When orthorhombic Hf2Ta2WC5 (Imm2) is calculated with WC (remark: doubtful: it includes the strain energy of another functional's geometry), the E_mix (ref. Ta4WC5 and Hf4WC5, both Immm) is -14.41 meV/atom.
We ran MACE-MPA-0+D3(BJ) (machine-learned potential) on C substituting for N (site 1 of 8) in Si5GeN8 (Pm) (1 in 16) and found that its substitution energy is 2.85 eV.